compound; space group; case; method; mean outward shift of the defect site's first shell of neighbours [Å]; largest shift of a host atom [Å]
bismuth oxyselenide; I4/mmm, no. 139; neutral Bi-site vacancy (VBi), 25-atom supercell; DFT-PBEsol; 0.150; 0.151
RhAl3; Pm-3m, no. 221; neutral Rh-site vacancy (VRh), 32-atom supercell; DFT-PBEsol; -0.007; 0.024
LiBaH3; Pm-3m; neutral Li vacancy, 40-atom cell; DFT-PBEsol; 0.114; 0.114
Pb3SnTi2O9; P1, no. 1; neutral O-site vacancy (VO) (site 2 of 6), 45-atom supercell; DFT (r2SCAN); -0.152; 0.469
Bi2Sb4Te9; P1, no. 1; neutral Te-site vacancy (VTe) (site 6 of 9), 30-atom supercell; r²SCAN+D3(BJ); -0.140; 0.729
YGaSe3; P3m1; neutral Se vacancy (next to 3 Ga), 35-atom cell; PBE+D3(BJ); -0.035; 0.744
ZrPtSi2; Pmc2_1, no. 26; neutral Zr-site vacancy (VZr), 32-atom supercell; DFT-PBEsol; -0.071; 0.317
tantalum nitride; P-6m2, no. 187; neutral N-site vacancy (VN), biaxially strained by -2.4% in the (0001) plane, cell of 36 atoms; DFT-PBEsol; 0.005; 0.018
rhombohedral barium titanate; -; neutral Ba-site vacancy (VBa), biaxially strained by +1.2% in the (0001) plane, cell of 35 atoms; DFT-PBE; 0.047; 0.093
ThPt2; Fd-3m; neutral Th vacancy, 24-atom cell; DFT (r2SCAN); -0.099; 0.617
PbSnS2; P-1, no. 2; neutral S-site vacancy (VS) (next to 4 Pb and 2 Sn), 32-atom supercell; DFT-PBEsol; -0.086; 0.133
BST50; P4mm, no. 99; neutral Ti-site vacancy (VTi) (site 1 of 2), 30-atom supercell; DFT-PBEsol; 0.134; 0.294